Simulation summary

With r2SCAN+rVV10, we obtain for C8H8K2O8Zn (C2/c, no. 15) an electron band mass of 4.70 m0.
With r2SCAN+rVV10, we obtain for Rb4BrClF2 (Imma, no. 74) an electron band mass of 0.44 m0.
Calculations on HfS2 (R-3m, no. 166) with r2SCAN+rVV10 yield an electron band mass of 0.49 m0.
Calculations on AuSbCl6 (P-1, no. 2) with r2SCAN+rVV10 yield an electron band mass of 0.92 m0.
Calculations on C4H4CuN3O3 (Pnma, no. 62) with r2SCAN+rVV10 yield an electron band mass of 1.80 m0.
With r²SCAN, we obtain for Sm4HoN5 (I4, no. 79) an electron band mass of 0.16 m0.
Calculations on LiMn3Al2O6(OH)6 (C2/m, no. 12) with r2SCAN+U+rVV10 yield an electron band mass of 3.10 m0.
Calculations on Y5GaS9 (P-1, no. 2) with r2SCAN+rVV10 yield an electron band mass of 0.70 m0.